Simulation summary

Task: estimate the r2SCAN+U result for LiNi2O(PO4) (Cc).
Answer: bulk modulus 144 GPa

Q: What does r2SCAN+rVV10 give for CdZnSnSbAsTe (P3m1)?
A: The ρ is 5.72 g cm⁻³ and the atomization energy per atom is 2.69 eV per atom.

Q: What does r²SCAN give for Ba₃HfSe₅ (P4/mbm)?
A: The mean atomic volume is 32.7 Å³/atom.

Task: estimate the r2SCAN+rVV10 result for Ag₂Be₂SnS₅ (P1).
Answer: calculated band gap E_g 1.59 eV

Q: What does r²SCAN give for Hf₈CoPd₉Sn₈ (F-43m)?
A: The mean atomic volume is 19.9 Å³/atom.

Q: What does r2SCAN+rVV10 give for Bi₂RuO₇ (Cmcm)?
A: The magnetic moment per atom is 0.00 μ_B/atom.

Task: estimate the r2SCAN+rVV10 result for Ti₃PtP₂ (Pmma).
Answer: heat of formation -1.16 eV per atom

Task: estimate the r²SCAN result for NiPd3Au7 (Cm).
Answer: ρ 16.34 g cm⁻³, energy relative to the most stable decomposition products 41 meV atom⁻¹, atomization energy per atom 3.77 eV per atom and density of states at the Fermi energy 0.39 per eV per atom

Q: What does r2SCAN+U give for Ni₂TiO₅ (P1)?
A: The magnetic moment per atom is 0.25 μ_B/atom.

Q: What does r²SCAN give for Ta₃Fe₃Co₃ZnAl₂ (Imm2)?
A: The ρ is 10.75 g cm⁻³, the energy relative to the most stable decomposition products is 45 meV atom⁻¹, the atomization energy per atom is 5.35 eV per atom and the density of states at the Fermi energy is 0.25 per eV per atom.

Task: estimate the r²SCAN result for Sc₃ZrN (P3m1).
Answer: ρ 4.14 g cm⁻³, energy relative to the most stable decomposition products 58 meV atom⁻¹, atomization energy per atom 5.34 eV per atom and density of states at the Fermi energy 0.82 per eV per atom

Q: What does r²SCAN give for Rb₂TlGaS₄ (I-42m)?
A: The bulk modulus is 27 GPa.